At the DFT (r2SCAN) level, PtCaSi3 (101) in I4mm (Si termination above Si and Pt) shows an E_vac − EF of 4.7 eV.
According to DFT (r2SCAN), Ni2YB2 (310) in C2/c (NiB2 termination above Y) has an E_vac − EF of 3.9 eV.
According to DFT (r2SCAN), the (100) surface of Sr2RhPdGa4 in Amm2 (ending in half a plane of Ga over SrPd) has an E_vac − EF of 3.4 eV.
According to r2SCAN+rVV10, the (100) surface of Cu5Sn2Te7 in C2 (ending in Te over Te) has an E_vac − EF of 5.2 eV.
At the r2SCAN+rVV10 level, LaCaSb4 (110) in Cmmm (LaSb2 termination above CaSb2) shows an E_vac − EF of 3.5 eV.
According to DFT (r2SCAN), Ru2TiSc (111) in Fm-3m (Ru termination above Ti) has an E_vac − EF of 4.2 eV.
According to DFT (r2SCAN), the (100) surface of Ho2CuGe6 in Amm2 (ending in CuGe4 over Ho2Ge2) has an E_vac − EF of 4.9 eV.
According to DFT (r2SCAN), HfTe (21-31) in P-6m2 (Te termination above Hf) has an E_vac − EF of 4.4 eV.
At the DFT (r2SCAN) level, the (110) surface of cubic perovskite SrNbO3 in Pm-3m (ending in 2 O over SrNbO) shows an E_vac − EF of 4.3 eV.
At the DFT (r2SCAN) level, the (0001) surface of Bi2NiGaO6 in R3 (ending in Bi over 3 O) shows an E_vac − EF of 3.9 eV.
At the r2SCAN+rVV10 level, the (101) surface of In2SnSe in I-42d (ending in In over Se, In and Se) shows an E_vac − EF of 3.7 eV.
At the DFT (r2SCAN) level, Sc3Se4 (001) in C2/m (Se termination above Sc) shows an E_vac − EF of 4.2 eV.
According to DFT (r2SCAN), 4H-RhBaO3 (10-11) in P6_3/mmc (RhO2 termination above BaO3) has an E_vac − EF of 4.8 eV.
According to DFT (r2SCAN), NiAs-type TiSe (0001) (a half-occupied layer of Se termination above Ti) has an E_vac − EF of 4.7 eV.
At the r2SCAN+rVV10 level, La8Ge3Se5 (10-11) in R-3m (a half-occupied layer of La termination above GeSe3, 4 La and Ge2Se2) shows an E_vac − EF of 2.2 eV.
At the r2SCAN+rVV10 level, the (103) surface of La7GaBi2N2 in I4/mmm (ending in half a plane of La over Bi) shows an E_vac − EF of 3.0 eV.